Relaxed structures from a DFT study of these cases:
- the sublimation Ga3(CH2SiMe3)6(N3)3(s) → Ga3(CH2SiMe3)6(N3)3(g) (CH2SiMe3 has SMILES C[Si](C)(C)[CH2-]); molecular crystal
- the sublimation 1/3 Ga3(CH2SiMe3)6(N3)3(s) → GaC8H22N3Si2(g) (CH2SiMe3 has SMILES C[Si](C)(C)[CH2-]); molecular crystal
- solid Ga3(CH2SiMe3)6(N3)3 (CH2SiMe3 has SMILES C[Si](C)(C)[CH2-]); molecular crystal
- gaseous Ga3(CH2SiMe3)6(N3)3 (CH2SiMe3 has SMILES C[Si](C)(C)[CH2-])
- gaseous GaC8H22N3Si2, the monomer of Ga3(CH2SiMe3)6(N3)3 (CH2SiMe3 has SMILES C[Si](C)(C)[CH2-])

They can include metastable forms, forms that only their symmetry keeps from distorting, and reference structures, such as a clean host or a free molecule. Many lattices were held, and may come from another functional.

The crystal (GaC8H22N3Si2), relaxed in rev-vdW-DF2 with the lattice free:
{"group": "P-1", "cell": {"a": 12.234, "b": 13.411, "c": 14.877, "alpha": 85.72, "beta": 68.47, "gamma": 88.29}, "sites": [["C", "2i", 0.0279, 0.8276, 0.1943], ["C", "2i", 0.0298, 0.3989, 0.4177], ["C", "2i", 0.056, 0.9564, 0.6472], ["C", "2i", 0.086, 0.3532, 0.603], ["C", "2i", 0.0925, 0.7725, 0.4396], ["C", "2i", 0.1399, 0.6853, 0.0263], ["C", "2i", 0.1469, 0.758, 0.7176], ["C", "2i", 0.1712, 0.2114, 0.4354], ["C", "2i", 0.1905, 0.9588, 0.7851], ["C", "2i", 0.2082, 0.365, 0.9835], ["C", "2i", 0.231, 0.1991, 0.1321], ["C", "2i", 0.2476, 0.7037, 0.1823], ["C", "2i", 0.2492, 0.4212, 0.1648], ["C", "2i", 0.2606, 0.8786, 0.0324], ["C", "2i", 0.2889, 0.9803, 0.3121], ["C", "2i", 0.3186, 0.9056, 0.5715], ["C", "2i", 0.3662, 0.5157, 0.3692], ["C", "2i", 0.3861, 0.5212, 0.6248], ["C", "2i", 0.4323, 0.3429, 0.7498], ["C", "2i", 0.4347, 0.5611, 0.8069], ["C", "2i", 0.4475, 0.3213, 0.0062], ["C", "2i", 0.4684, 0.0752, 0.6829], ["C", "2i", 0.4867, 0.1392, 0.249], ["C", "2i", 0.4959, 0.9623, 0.124], ["Ga", "2i", 0.0884, 0.2627, 0.7119], ["Ga", "2i", 0.2781, 0.3179, 0.8524], ["Ga", "2i", 0.2969, 0.0739, 0.746], ["H", "2i", 0.0141, 0.1271, 0.8491], ["H", "2i", 0.0185, 0.4101, 0.6353], ["H", "2i", 0.0204, 0.3667, 0.3548], ["H", "2i", 0.0286, 0.0487, 0.291], ["H", "2i", 0.0445, 0.9225, 0.5861], ["H", "2i", 0.0505, 0.5579, 0.5464], ["H", "2i", 0.0529, 0.8803, 0.2371], ["H", "2i", 0.0647, 0.7457, 0.7809], ["H", "2i", 0.0755, 0.0364, 0.6257], ["H", "2i", 0.0836, 0.721, 0.9895], ["H", "2i", 0.0856, 0.8396, 0.3946], ["H", "2i", 0.099, 0.614, 0.0633], ["H", "2i", 0.1021, 0.978, 0.8356], ["H", "2i", 0.1046, 0.4511, 0.3903], ["H", "2i", 0.1145, 0.3437, 0.0157], ["H", "2i", 0.1223, 0.7969, 0.4959], ["H", "2i", 0.1343, 0.1943, 0.1619], ["H", "2i", 0.1405, 0.7166, 0.6584], ["H", "2i", 0.1491, 0.1792, 0.3781], ["H", "2i", 0.1538, 0.4335, 0.1991], ["H", "2i", 0.1619, 0.7241, 0.3937], ["H", "2i", 0.1709, 0.3933, 0.5722], ["H", "2i", 0.1855, 0.1485, 0.4821], ["H", "2i", 0.193, 0.6446, 0.2331], ["H", "2i", 0.2097, 0.4476, 0.9735], ["H", "2i", 0.2155, 0.9171, 0.9876], ["H", "2i", 0.2184, 0.7233, 0.7378], ["H", "2i", 0.2244, 0.6669, 0.9694], ["H", "2i", 0.2286, 0.9054, 0.826], ["H", "2i", 0.2384, 0.0214, 0.2731], ["H", "2i", 0.2543, 0.0017, 0.3875], ["H", "2i", 0.2553, 0.2515, 0.4001], ["H", "2i", 0.2619, 0.1833, 0.1927], ["H", "2i", 0.2646, 0.139, 0.0821], ["H", "2i", 0.2713, 0.8999, 0.3136], ["H", "2i", 0.2736, 0.7557, 0.2249], ["H", "2i", 0.2759, 0.9341, 0.0775], ["H", "2i", 0.2834, 0.3977, 0.2222], ["H", "2i", 0.2897, 0.4936, 0.1307], ["H", "2i", 0.2915, 0.5295, 0.6672], ["H", "2i", 0.3123, 0.8635, 0.5126], ["H", "2i", 0.3154, 0.5391, 0.3233], ["H", "2i", 0.3281, 0.6682, 0.1344], ["H", "2i", 0.3385, 0.984, 0.5425], ["H", "2i", 0.3391, 0.5639, 0.8479], ["H", "2i", 0.3399, 0.4387, 0.3997], ["H", "2i", 0.3409, 0.5648, 0.43], ["H", "2i", 0.3469, 0.8525, 0.9838], ["H", "2i", 0.3944, 0.8751, 0.588], ["H", "2i", 0.3959, 0.4686, 0.5689], ["H", "2i", 0.4085, 0.0333, 0.916], ["H", "2i", 0.4185, 0.5948, 0.5876], ["H", "2i", 0.4186, 0.8457, 0.7886], ["H", "2i", 0.4392, 0.3005, 0.6872], ["H", "2i", 0.4395, 0.1867, 0.2114], ["H", "2i", 0.4534, 0.0092, 0.0821], ["H", "2i", 0.4608, 0.1639, 0.3232], ["H", "2i", 0.464, 0.6382, 0.7793], ["H", "2i", 0.4687, 0.8843, 0.1254], ["H", "2i", 0.4731, 0.2629, 0.9538], ["H", "2i", 0.4777, 0.536, 0.8581], ["H", "2i", 0.4816, 0.3934, 0.9663], ["H", "2i", 0.489, 0.0478, 0.6102], ["H", "2i", 0.4925, 0.3046, 0.0577], ["H", "2i", 0.4987, 0.3114, 0.7783], ["H", "2i", 0.4992, 0.8472, 0.3281], ["N", "2i", 0.0646, 0.5147, 0.8188], ["N", "2i", 0.0844, 0.1065, 0.0027], ["N", "2i", 0.1068, 0.4366, 0.8053], ["N", "2i", 0.1517, 0.3533, 0.791], ["N", "2i", 0.1617, 0.1353, 0.9351], ["N", "2i", 0.2428, 0.181, 0.6608], ["N", "2i", 0.2447, 0.1656, 0.8626], ["N", "2i", 0.3207, 0.2178, 0.5882], ["N", "2i", 0.3938, 0.2516, 0.5201], ["Si", "2i", 0.0503, 0.2977, 0.5047], ["Si", "2i", 0.1673, 0.7722, 0.1096], ["Si", "2i", 0.1776, 0.8948, 0.6809], ["Si", "2i", 0.283, 0.3265, 0.0711], ["Si", "2i", 0.4514, 0.0028, 0.2509], ["Si", "2i", 0.4709, 0.477, 0.7035]]}

A free molecule (24 C, 3 Ga, 66 H, 9 N and 6 Si atoms), relaxed in rev-vdW-DF2:
108
pbc="F F F"
H 2.178 -2.364 3.101
H 2.37 -3.286 4.606
H 1.673 -1.65 4.652
H -0.084 -4.354 6.164
H -0.815 -2.731 6.168
H -1.728 -4.116 5.525
H 0.562 -4.845 1.947
H -0.867 -5.442 2.826
H 0.76 -5.677 3.503
H -3.804 -5.038 -0.118
H -3.419 -3.599 0.844
H -2.407 -5.059 0.982
H -0.728 -6.015 -1.511
H -0.644 -4.997 -2.968
H -2.15 -5.861 -2.571
H -3.284 -1.818 -1.707
H -3.732 -3.226 -2.69
H -2.261 -2.302 -3.082
H -2.795 5.385 -3.099
H -1.91 4.636 -1.753
H -3.689 4.699 -1.724
H -1.298 3.541 -5.088
H -1.363 1.771 -4.917
H -0.432 2.747 -3.757
H -4.384 3.704 -5.129
H -5.341 3.016 -3.795
H -4.508 1.938 -4.938
H -4.511 2.2 0.888
H -4.245 3.901 0.43
H -4.935 3.499 2.018
H -2.124 5.615 2.025
H -1.091 4.833 3.245
H -2.823 5.079 3.572
H -2.686 0.828 3.005
H -3.16 2.074 4.176
H -1.435 1.771 3.852
H 4.996 1.22 -1.964
H 5.77 2.197 -0.693
H 5.699 2.802 -2.362
H 2.28 2.169 -3.224
H 1.475 3.629 -2.6
H 2.953 3.775 -3.577
H 2.898 5.395 -0.43
H 4.388 5.436 -1.403
H 4.438 4.862 0.282
H 5.163 0.11 0.718
H 5.513 -1.357 1.657
H 3.92 -0.589 1.787
H 4.063 -4.017 1.026
H 2.468 -3.232 0.995
H 3.023 -4.168 -0.413
H 6.116 -1.508 -1.804
H 5.313 -3.032 -2.247
H 6.362 -2.963 -0.809
H -1.218 -1.197 3.498
H -2.166 -2.582 2.931
H 0.39 -3.669 -0.16
H 0.091 -2.335 -1.285
H -3.987 1.518 -1.554
H -2.972 0.516 -2.603
H -0.244 2.414 1.258
H -0.889 3.678 0.194
H 1.697 2.775 0.434
H 3.204 2.013 0.983
H 2.165 -1.754 -1.847
H 3.379 -0.529 -2.252
N -4.338 -0.762 0.961
N 1.155 0.79 3.212
N -0.135 -0.477 -3.535
N -3.234 -0.553 0.71
N 1.025 0.213 2.228
N -0.036 0.081 -2.537
N -2.056 -0.331 0.442
N 0.898 -0.406 1.17
N 0.084 0.683 -1.468
C 1.706 -2.586 4.072
C -0.725 -3.665 5.591
C 0.122 -4.97 2.949
C -2.972 -4.431 0.275
C -1.298 -5.311 -2.139
C -2.878 -2.684 -2.252
C -2.814 4.551 -2.378
C -1.357 2.719 -4.355
C -4.421 2.889 -4.388
C -4.192 3.185 1.266
C -2.094 4.82 2.788
C -2.432 1.83 3.385
C 5.136 2.248 -1.593
C 2.459 3.172 -2.799
C 3.838 4.86 -0.642
C 4.731 -0.836 1.081
C 3.349 -3.478 0.382
C 5.616 -2.402 -1.396
C -1.146 -2.152 2.948
C -0.362 -2.921 -0.469
C -3.003 1.475 -2.057
C -1.154 2.749 0.733
C 2.553 2.164 0.102
C 2.862 -1.021 -1.408
Si -0.014 -3.334 3.878
Si -1.878 -3.825 -1.137
Si -2.894 2.899 -3.285
Si -2.469 3.137 2.031
Si 3.496 3.102 -1.227
Si 4.131 -1.925 -0.34
Ga -0.67 -1.762 1.082
Ga -1.658 1.427 -0.625
Ga 1.892 0.405 -0.47

A free molecule (24 C, 3 Ga, 66 H, 9 N and 6 Si atoms), relaxed in rev-vdW-DF2:
108
pbc="F F F"
H 2.312 -2.475 2.901
H 2.568 -3.468 4.349
H 1.847 -1.85 4.501
H 0.186 -4.666 5.921
H -0.576 -3.062 6.041
H -1.482 -4.427 5.348
H -0.707 -5.574 2.559
H 0.95 -5.825 3.152
H 0.675 -4.907 1.656
H -3.808 -3.069 -2.725
H -2.364 -2.103 -3.11
H -3.342 -1.717 -1.673
H -3.356 -3.655 0.772
H -2.322 -5.107 0.778
H -3.763 -5.037 -0.262
H -0.716 -4.771 -3.225
H -2.19 -5.685 -2.823
H -0.724 -5.878 -1.831
H -3.682 5.489 -2.474
H -3.034 4.733 -1.002
H -4.708 4.401 -1.511
H -1.294 4.39 -4.101
H -0.908 2.656 -4.097
H -0.651 3.634 -2.628
H -4.207 3.832 -5.034
H -5.235 2.699 -4.123
H -3.855 2.087 -5.063
H -4.496 2.007 1.237
H -4.375 3.752 0.901
H -4.899 3.181 2.501
H -2.201 5.481 2.372
H -1.042 4.703 3.475
H -2.755 4.847 3.94
H -2.46 0.636 3.176
H -2.908 1.809 4.432
H -1.198 1.605 3.977
H 5.15 1.204 -1.751
H 5.751 2.344 -0.523
H 5.823 2.771 -2.247
H 2.539 1.845 -3.35
H 1.637 3.343 -3.025
H 3.22 3.412 -3.829
H 2.725 5.4 -0.918
H 4.304 5.415 -1.74
H 4.206 5.042 -0.002
H 5.079 0.128 0.654
H 5.454 -1.38 1.514
H 3.847 -0.65 1.68
H 4.083 -4.038 0.726
H 2.471 -3.291 0.759
H 3.031 -4.128 -0.709
H 6.062 -1.333 -1.96
H 5.299 -2.857 -2.469
H 6.347 -2.822 -1.029
H -1.069 -1.376 3.484
H -2.031 -2.734 2.875
H 0.413 -3.605 -0.388
H 0.045 -2.204 -1.405
H -4.099 1.428 -1.404
H -2.997 0.651 -2.553
H -0.231 2.426 1.318
H -1.03 3.683 0.359
H 1.614 2.864 0.216
H 3.089 2.141 0.894
H 2.104 -1.663 -1.996
H 3.309 -0.42 -2.373
N -4.308 -0.868 1.146
N 1.296 0.683 3.188
N -0.303 -0.148 -3.631
N -3.224 -0.625 0.844
N 1.105 0.158 2.185
N -0.171 0.279 -2.572
N -2.067 -0.368 0.522
N 0.918 -0.405 1.106
N -0.023 0.74 -1.441
C 1.875 -2.755 3.873
C -0.486 -3.96 5.408
C 0.28 -5.096 2.667
C -2.946 -2.543 -2.284
C -2.923 -4.443 0.134
C -1.33 -5.147 -2.391
C -3.681 4.562 -1.878
C -1.324 3.475 -3.488
C -4.197 2.916 -4.422
C -4.206 2.979 1.667
C -2.075 4.658 3.094
C -2.227 1.633 3.583
C 5.21 2.271 -1.48
C 2.645 2.899 -3.04
C 3.705 4.899 -0.972
C 4.664 -0.844 0.964
C 3.35 -3.478 0.122
C 5.586 -2.256 -1.591
C -1.014 -2.298 2.877
C -0.364 -2.852 -0.612
C -3.112 1.529 -1.892
C -1.199 2.723 0.882
C 2.485 2.233 -0.027
C 2.801 -0.94 -1.54
Si 0.162 -3.519 3.695
Si -1.892 -3.735 -1.277
Si -3.083 3.108 -2.917
Si -2.427 2.989 2.293
Si 3.506 3.069 -1.371
Si 4.09 -1.868 -0.515
Ga -0.62 -1.796 1.019
Ga -1.739 1.428 -0.489
Ga 1.835 0.454 -0.551

A free molecule (8 C, 1 Ga, 22 H, 3 N and 2 Si atoms), relaxed in rev-vdW-DF2:
36
pbc="F F F"
H -0.115 -0.417 3.539
H -0.442 -2.045 4.167
H -1.792 -0.968 3.737
H -1.472 -4.309 2.292
H -2.885 -3.302 1.897
H -1.863 -3.949 0.593
H 1.668 -1.548 1.281
H 1.036 -2.753 0.134
H 1.4 -3.221 1.811
H 1.15 -0.159 -3.816
H 0.276 -0.679 -2.36
H 2.054 -0.653 -2.367
H 3.577 2.106 -2.479
H 2.653 3.625 -2.462
H 2.621 2.58 -3.903
H -1.338 1.969 -2.337
H -0.486 2.583 -3.767
H -0.506 3.54 -2.268
H -2.492 -0.456 0.748
H -1.399 -1.064 -0.529
H 2.046 1.01 0.103
H 1.39 2.667 0.183
N -3.142 1.799 3.059
N -2.194 1.992 2.43
N -1.184 2.264 1.797
Ga -0.422 0.986 0.598
C -0.781 -1.29 3.439
C -1.846 -3.528 1.61
C 0.992 -2.414 1.183
C 1.156 -0.119 -2.715
C 2.635 2.577 -2.801
C -0.438 2.516 -2.668
C -1.439 -0.677 0.504
C 1.211 1.657 -0.22
Si -0.772 -1.986 1.691
Si 1.145 1.664 -2.105

A free molecule (8 C, 1 Ga, 22 H, 3 N and 2 Si atoms), relaxed in rev-vdW-DF2:
36
pbc="F F F"
H 0.323 -0.722 2.055
H -0.717 -1.007 3.465
H 0.338 0.423 3.418
H -3.207 0.809 3.994
H -2.155 2.244 3.97
H -3.571 2.161 2.895
H -2.174 -0.903 0.189
H -3.545 0.207 0.409
H -3.273 -1.118 1.566
H 3.966 -2.579 -1.796
H 4.045 -1.689 -0.257
H 4.585 -0.911 -1.764
H 2.477 -0.14 -3.957
H 0.74 -0.39 -3.648
H 1.807 -1.787 -3.954
H 0.989 -2.204 0.252
H 0.967 -3.141 -1.256
H -0.188 -1.813 -1.033
H -0.271 2.745 1.528
H -1.732 2.746 0.498
H 2.441 0.808 0.141
H 2.438 1.505 -1.492
N -3.267 1.667 -2.242
N -2.144 1.411 -2.161
N -0.959 1.111 -2.145
Ga 0.103 1.389 -0.576
C -0.312 -0.223 2.805
C -2.753 1.57 3.338
C -2.767 -0.362 0.944
C 3.83 -1.588 -1.333
C 1.745 -0.801 -3.466
C 0.851 -2.127 -0.839
C -0.931 2.11 0.914
C 1.931 0.773 -0.837
Si -1.698 0.768 2.002
Si 2.086 -0.94 -1.625

A free molecule (8 C, 1 Ga, 22 H, 3 N and 2 Si atoms), relaxed in rev-vdW-DF2:
36
pbc="F F F"
H 1.685 1.015 -1.001
H 2.597 0.753 -2.502
H 3.315 0.302 -0.94
H 3.054 -2.132 -3.603
H 3.809 -2.59 -2.057
H 2.446 -3.538 -2.697
H -0.702 -0.629 -2.156
H -0.47 -2.315 -2.671
H 0.178 -0.983 -3.656
H -1.513 4.249 2.283
H 0.206 3.808 2.156
H -0.72 3.368 3.61
H -2.961 1.173 3.42
H -3.226 0.308 1.885
H -3.724 2.014 2.05
H -0.318 2.327 -0.565
H -2.008 2.853 -0.438
H -1.641 1.132 -0.665
H 2.271 -2.101 0.622
H 0.968 -3.138 -0.028
H 1.043 0.93 2.15
H -0.17 0.193 3.216
N -1.784 -1.723 0.792
N -1.997 -2.7 0.088
N -2.267 -3.613 -0.565
Ga -0.002 -1.076 1.056
C 2.374 0.322 -1.513
C 2.848 -2.518 -2.591
C 0.014 -1.326 -2.622
C -0.777 3.462 2.514
C -2.949 1.279 2.323
C -1.305 2.052 -0.159
C 1.326 -2.097 0.053
C 0.021 0.515 2.176
Si 1.638 -1.405 -1.677
Si -1.26 1.828 1.713
